Computed values

| formula | space group | theory | result |
|---|---|---|---|
| cubic Tl₄TmNa₃ | Im-3m | r²SCAN | calculated density 8.54 g/cm3; energy relative to competing phases -4 meV per atom; DOS at EF 0.40 per eV per atom |
| hexagonal BeThC | P6₃/mmc | r²SCAN+rVV10 | net magnetization 0.00 μB/atom |